## La2Ir3PdSb4 [P-4m2]
r²SCAN results
states at the Fermi level per eV per atom of its element (La 5d): 0.70
states at the Fermi level per eV per atom of its element (La 4f): 0.13
states at the Fermi level per eV per atom of its element (Ir 5d): 0.66
states at the Fermi level per eV per atom of its element (Pd 4d): 0.36
states at the Fermi level per eV per atom of its element (Sb 5s): 0.052
states at the Fermi level per eV per atom of its element (Sb 5p): 0.34

## Sc6RhBi2 [P-62m]
r²SCAN results
states at the Fermi level per eV per atom of its element (Sc 3d): 0.71
states at the Fermi level per eV per atom of its element (Rh 4d): 0.21
states at the Fermi level per eV per atom of its element (Bi 6s): 0.009
states at the Fermi level per eV per atom of its element (Bi 6p): 0.059

## BaPtCuAl [R3m]
r²SCAN results
states at the Fermi level per eV per atom of its element (Ba 5d): 0.58
states at the Fermi level per eV per atom of its element (Pt 5d): 0.25
states at the Fermi level per eV per atom of its element (Cu 3d): 0.11
states at the Fermi level per eV per atom of its element (Al 3p): 0.90

## CaPd4Al6 [P-6m2]
r²SCAN results
states at the Fermi level per eV per atom of its element (Ca 3d): 0.32
states at the Fermi level per eV per atom of its element (Pd 4d): 0.16
states at the Fermi level per eV per atom of its element (Al 3p): 0.30

## CaIn4Bi2 [P21/c]
r²SCAN+rVV10 results
states at the Fermi level per eV per atom of its element (Ca 3d): 0.21
states at the Fermi level per eV per atom of its element (In 5s): 0.11
states at the Fermi level per eV per atom of its element (In 5p): 0.25
states at the Fermi level per eV per atom of its element (Bi 6s): 0.025
states at the Fermi level per eV per atom of its element (Bi 6p): 0.29

## Ir2CuAl8 [Immm]
r²SCAN results
states at the Fermi level per eV per atom of its element (Ir 5d): 0.14
states at the Fermi level per eV per atom of its element (Cu 3d): 0.087
states at the Fermi level per eV per atom of its element (Al 3p): 0.14

## SrRhPF [P4/nmm]
r²SCAN results
states at the Fermi level per eV per atom of its element (Sr 4d): 0.15
states at the Fermi level per eV per atom of its element (Rh 4d): 0.60
states at the Fermi level per eV per atom of its element (P 3p): 0.38
states at the Fermi level per eV per atom of its element (F 2p): 0.009

## ScPt [Cmcm]
r²SCAN results
states at the Fermi level per eV per atom of its element (Sc 3d): 0.58
states at the Fermi level per eV per atom of its element (Pt 5d): 0.11

## SrRu3Sn6 [Cmcm]
r²SCAN results
states at the Fermi level per eV per atom of its element (Sr 4d): 0.20
states at the Fermi level per eV per atom of its element (Ru 4d): 0.81
states at the Fermi level per eV per atom of its element (Sn 5s): 0.032
states at the Fermi level per eV per atom of its element (Sn 5p): 0.21

## AuCd-type MoPt
r²SCAN results
states at the Fermi level per eV per atom of its element (Mo 4d): 0.84
states at the Fermi level per eV per atom of its element (Pt 5d): 0.45

## CaMgSn [P-62m]
r²SCAN results
states at the Fermi level per eV per atom of its element (Ca 3d): 0.003
states at the Fermi level per eV per atom of its element (Sn 5s): 0.00
states at the Fermi level per eV per atom of its element (Sn 5p): 0.009

## La8RuRhIr2 [P2/m]
r²SCAN results
states at the Fermi level per eV per atom of its element (La 5d): 0.81
states at the Fermi level per eV per atom of its element (La 4f): 0.074
states at the Fermi level per eV per atom of its element (Ru 4d): 0.14
states at the Fermi level per eV per atom of its element (Rh 4d): 0.11
states at the Fermi level per eV per atom of its element (Ir 5d): 0.11